Calculated properties

[r2SCAN+rVV10] α-cristobalite SiO2(101) with 4.9 single silanols per nm², reaction O-H* + GeCl4 + H2O → O-GeCl3* + HCl + H2O (first ligand exchange), 1.63 nm² cell (remark: this method missed its lab check on barriers; a higher saddle may lie on the way; a lower path may exist): reaction barrier with respect to the adsorbed initial state = 0.63 eV, energy of the transition state with respect to the infinitely separated reactants = -0.65 eV, barrier for the reverse step from an intermediate = 0.30 eV, overall ΔE‡ including the desorption step (greatest rise from any state to any that follows it) = 1.37 eV
[rev-vdW-DF2//r2SCAN+rVV10] Ge(100)-(2×1) with each dimer carrying SH on one atom and H on the other, SH always on the same side of the row, reaction S-H* + WF6 → S-WF5* + HF (first ligand exchange), slab model with a 1.28 nm² lateral cell (remark: r2SCAN+rVV10 missed its lab check on barriers): energy barrier measured from the adsorbed state = 0.98 eV, TS energy vs. separated reactants = 0.74 eV, barrier for the back reaction of the adsorbed products = 0.46 eV, E_a,overall incl. desorption (largest energy increase from any state to a later one) = 0.98 eV
[RPBE//r2SCAN+rVV10] otherwise H-covered Si(110), reaction SnH3* + H* → SnH2* + H2(g) (elimination from an adsorbed fragment; the group's H leaves with the other site's H) at two bonded surface atoms (Si-SnH3 and Si-H), 1.25 nm² cell (remark: not checked against measurements): reaction barrier = 1.78 eV